1. BaSnGe in P2/c, monoclinic: vdW-DF2 density of states within about 0.4 eV of the Fermi energy 0.169 states/eV per atom
2. Bi4SnSiO10 in Cm: LAK (remark: doubtful: it includes the strain energy of another functional's geometry) mixing enthalpy with respect to Cmc21 Bi2SnO5 and Cmc21 Bi2SiO5 4.516 meV per atom
3. K2NiF4-type C2S, selenium-on-oxygen substitution (Se_O) (next to 2 Si), 1 in 20: r2SCAN+rVV10 calculated widest gap in the density of states around EF 4.505 eV, calculated occupied-unoccupied gap 4.505 eV
4. RbCu2I3 in Pnma: SevenNet-l3i5 (machine-learned potential) average volume per atom 36.0 Å³ per atom
5. Ru2Pt2NiAl5 in P4/mmm, tetragonal, neutral ruthenium-site vacancy (V_Ru), 40-atom cell, from the pure elements: MACE-MPA-0 (machine-learned potential) formation enthalpy 1.45 eV
6. Zr4AuAg in P4/mmm, tetragonal: TM density of states within about 0.4 eV of the Fermi energy 0.726 states/eV per atom
7. VMnFeAl in F-43m, cubic, (110) slab, 8.0 Å film: r2SCAN (remark: doubtful: the cells may be in different spin or electronic states, so their differences needn't come from the stated change) surface energy γ 1.97 J/m2
8. KCu4S3 in P4/mmm, tetragonal, barium-on-potassium substitution (Ba_K), 1 in 4: GAM density of states within about 0.4 eV of the Fermi energy 0.460 states/eV per atom